Formula, Case, Functional, Remark, "Log10 of the net rate per site in s⁻¹, ignoring competing reactions (150 °C)", "Log10 of the net rate per site in s⁻¹, ignoring competing reactions (250 °C)", "Log10 of the net rate per site in s⁻¹, ignoring competing reactions (350 °C)"
a-SiO2 with a surface OH coverage of 4.1 per nm², "reaction O-[C3H9Si]* + Ru(EtCp)2 → O-Ru(EtCp)* + [C3H9Si]EtCp (Ru(EtCp)2 = bis(ethylcyclopentadienyl)ruthenium) at a full inhibitor layer of hexamethyldisilazane (bound by SiMe3(NHSiMe3) + H* → SiC3H9* + SiC3H11N; 2.8 per nm²), less one molecule per cell,, in-plane cell area 1.45 nm², pressure of the gas 10 Pa", transition-state theory on ωB97M-V//r²SCAN+rVV10, "not checked against measurements; a higher saddle may lie on the way; from a constrained structure, not a true saddle; one patch of a glass that a learned potential made; the separated products may be too high; the slab has a lower form; with estimated vibrations", -40.2, -33.1, -28.3